{"formula": "L1₂ Al3Sc Σ11 (113)[1-10] symmetric tilt grain boundary with Ti replacing Al", "case": "0.9 solute atoms/nm²", "xc": "r²SCAN + Landauer transport", "remark": "this method missed its lab check on pure metals' clean boundaries; the functionals differ widely on the added resistance; what a magnetic solute adds depends strongly on the functional; the functionals differ on the solute's moment; may not be converged", "specific resistance of one spin channel alone (spin up) [fΩ m²]": 3.12, "specific resistance of one spin channel alone (spin down) [fΩ m²]": 3.35}
{"formula": "substitutional Mn on the Al site at the Σ7(321)[-111] symmetric tilt grain boundary in CsCl-type NiAl", "case": "3.26 solute atoms/nm²", "xc": "LDA + Landauer transport", "remark": "the same calculation in r2SCAN missed its lab check on pure metals' clean boundaries; the functionals differ widely on the added resistance; what a magnetic solute adds depends strongly on the functional; may not be converged", "specific resistance of one spin channel alone (spin up) [fΩ m²]": 1.23, "specific resistance of one spin channel alone (spin down) [fΩ m²]": 1.96}
{"formula": "Co substituting for Ru at the Σ7 (321)[-111] symmetric tilt grain boundary in CsCl-type RuAl", "case": "1.0 solute atoms per nm²", "xc": "r²SCAN + Landauer transport", "remark": "this method missed its lab check on pure metals' clean boundaries; what a magnetic solute adds depends strongly on the functional; the functionals differ on the solute's moment; may not be converged", "specific resistance of one spin channel alone (spin up) [fΩ m²]": 2.00, "specific resistance of one spin channel alone (spin down) [fΩ m²]": 2.08}
{"formula": "Mn at the Σ11 (113)[1-10] symmetric tilt grain boundary in bcc Mo", "case": "substituting for Mo, 1.01 solute atoms per nm²", "xc": "LDA + Landauer transport", "remark": "the same calculation in r2SCAN missed its lab check on pure metals' clean boundaries; what a magnetic solute adds depends strongly on the functional; the functionals differ on the solute's moment; may not be converged; its magnetic state is unsure", "specific resistance of one spin channel alone (spin up) [fΩ m²]": 1.65, "specific resistance of one spin channel alone (spin down) [fΩ m²]": 1.65}